With TASK on r2SCAN geometries, we obtain for Ga-substituted ZnTe (F-43m, 1.56% Ga occupancy on the Zn site, 2.8×10²⁰ cm⁻³) (neutral dopant repeated periodically, cell clamped at the dopant-free r2SCAN+rVV10 lattice, SO coupling ignored) (remark: not checked against measurements) an atom-projected weight of Ga at the conduction band edge EC of 0.7 % and a conduction band edge spin splitting (minority minus majority) of 0.014 eV.